Simulation summary

When YUS$_{4}$ in C2/m, No. 12 is calculated with r2SCAN+rVV10, the cell volume per atom is 26.4 Å³ per atom.
We ran r2SCAN on Ti$_{3}$AuC in Pm$\bar{3}$m, No. 221 and found that its titanium 3d density of states at the Fermi energy per eV per titanium atom is 0.56, its gold 5d density of states at the Fermi energy per eV per gold atom is 0.10 and its carbon 2p density of states at the Fermi energy per eV per carbon atom is 0.037.
We ran r2SCAN on AmPN$_{3}$ in C222$_{1}$, No. 20 and found that its heat of formation is -0.82 eV atom⁻¹.
We ran r2SCAN on Y$_{6}$RhPd$_{2}$ in Immm, No. 71 and found that its resistivity–mean free path product along the worst axis is 41.4 ×10⁻¹⁶ Ω m².
We ran r2SCAN on Ba$_{6}$CuAu in P$\bar{3}$1c, No. 163 and found that its heat of formation is -0.21 eV atom⁻¹.
We ran r2SCAN on MoMnAs$_{2}$ in Pmn2$_{1}$, No. 31 and found that its first-neighbor distance r(Mn–As) is 2.48 Å and its first-neighbor distance r(Mo–As) is 2.48 Å.
We ran r2SCAN+U+rVV10 on CoSO$_{4}$·4H$_{2}$O in P2$_{1}$/c, No. 14 and found that its energy above the convex hull is 0.0 meV atom⁻¹ and its mass density is 2.48 g/cm^3. As measured, it has a density of 2.33 g/cm³ (aplowite).
We ran r2SCAN+rVV10 on La$_{4}$SiBiSe$_{2}$ in P2/m, No. 10 and found that its 5d orbital population per La atom (occupied states) is 2.0, its occupied La 5d band center relative to the Fermi level is -2.61 eV, its 4f orbital population per La atom (occupied states) is 0.2, its occupied La 4f band center relative to the Fermi level is -1.92 eV, its 3p orbital population per Si atom (occupied states) is 3.1 and its occupied Si 3p band center relative to the Fermi level is -1.27 eV.